DFT results

1. Ir2 Ni5 Zn1 [P4/mmm]: r2SCAN meta-GGA largest local moment 0.97 Bohr magnetons, saturation magnetic polarisation Js 0.62 T, absolute spin polarisation at the Fermi level 54 %, energy gain of the FM state over the most stable alternative spin configuration 37 meV per magnetic atom
2. Hf3 Si3 Ti2 [P6_3/mcm]: r2SCAN meta-GGA (remark: the magnetic order is undecided) largest local moment 0.20 Bohr magnetons, saturation magnetic polarisation Js 0.00 T, absolute spin polarisation at the Fermi level 0.00 %, energy gain of the FM state over the most stable alternative spin configuration -1 meV per magnetic atom
3. Y5N6 [I4/mmm]: r2SCAN meta-GGA (remark: the magnetic order is undecided) largest local moment 0.18 Bohr magnetons, saturation magnetic polarisation Js 0.07 T, absolute spin polarisation at the Fermi level 47 %, energy gain of the FM state over the most stable alternative spin configuration 0.0 meV per magnetic atom
4. Ge3 K1 Mn5 [P4/nmm]: r2SCAN meta-GGA (remark: the magnetic order is undecided) largest local moment 3.75 Bohr magnetons, saturation magnetic polarisation Js 0.68 T, absolute spin polarisation at the Fermi level 1 %, energy gain of the FM state over the most stable alternative spin configuration -92 meV per magnetic atom
5. WMn4Sb4 [I4/m]: r2SCAN meta-GGA largest local moment 3.62 Bohr magnetons, saturation magnetic polarisation Js 0.00 T, absolute spin polarisation at the Fermi level 0.00 %, energy gain of the FM state over the most stable alternative spin configuration -35 meV per magnetic atom
6. KV2O5 [C2/m]: r2SCAN meta-GGA (remark: the magnetic order is undecided) largest local moment 0.53 Bohr magnetons, saturation magnetic polarisation Js 0.12 T, energy gain of the FM state over the most stable alternative spin configuration 0.0 meV per magnetic atom
7. Ca1 Mo6 O12 [I4/m]: HSE06 hybrid DFT largest local moment 0.66 Bohr magnetons, saturation magnetic polarisation Js 0.00 T, energy gain of the FM state over the most stable alternative spin configuration -4 meV per magnetic atom
8. As8 Bi14 Ge1 S12 Tc1 [P3m1]: r2SCAN+rVV10 largest local moment 1.92 Bohr magnetons, saturation magnetic polarisation Js 0.00 T, energy gain of the FM state over the most stable alternative spin configuration -10 meV per magnetic atom
9. Hf8Cu5Pb2 [I4/mmm]: r2SCAN meta-GGA (remark: the magnetic order is undecided) largest local moment 0.16 Bohr magnetons, saturation magnetic polarisation Js 0.03 T, absolute spin polarisation at the Fermi level 13 %, energy gain of the FM state over the most stable alternative spin configuration 0.0 meV per magnetic atom
10. Fe3 H8 Ni6 [C2/m]: r2SCAN meta-GGA largest local moment 2.95 Bohr magnetons, saturation magnetic polarisation Js 0.00 T, absolute spin polarisation at the Fermi level 0.00 %, energy gain of the FM state over the most stable alternative spin configuration -4 meV per magnetic atom
11. spinel ZnCr2O4: r2SCAN+U largest local moment 2.43 Bohr magnetons, saturation magnetic polarisation Js 0.00 T, energy gain of the FM state over the most stable alternative spin configuration -25 meV per magnetic atom
12. O12 Ru2 Sr7 [P2_12_12]: r2SCAN meta-GGA largest local moment 1.57 Bohr magnetons, saturation magnetic polarisation Js 0.00 T, energy gain of the FM state over the most stable alternative spin configuration -34 meV per magnetic atom